r2SCAN meta-GGA run on BeC₇Si₄V₂₀ (Cmm2) finished: enthalpy of formation = -0.59 eV/atom
r2SCAN meta-GGA run on MoNb₃ (Fm3̄m) finished: enthalpy of formation = -0.06 eV/atom
r2SCAN+U run on PrVO3 (P21/c) finished: enthalpy of formation = -3.19 eV/atom
r2SCAN+rVV10 run on tetragonal yttrium disilicide finished: enthalpy of formation = -0.59 eV/atom
r2SCAN meta-GGA run on Al₃₁Ba₁₆O₆₄Tl (P1) finished: enthalpy of formation = -3.26 eV/atom
r2SCAN+rVV10 run on Bi₂La₅Sb₂ (Cmce) finished: enthalpy of formation = -1.24 eV/atom
r2SCAN+rVV10 run on GeO₄Ti (P4̄2₁m) finished: enthalpy of formation = -2.60 eV/atom
r2SCAN meta-GGA run on PtCd (P4/mmm) finished: enthalpy of formation = -0.40 eV/atom
r2SCAN+rVV10 run on Ni₄Pt₅ (C2/m) finished: enthalpy of formation = -0.08 eV/atom
r2SCAN meta-GGA run on FeB-type CuLa finished: enthalpy of formation = -0.16 eV/atom
r2SCAN meta-GGA run on spinel CdS₄Sc₂ finished: enthalpy of formation = -1.83 eV/atom
r2SCAN meta-GGA run on CaB2C6 (P6/mmm) finished: enthalpy of formation = -0.22 eV/atom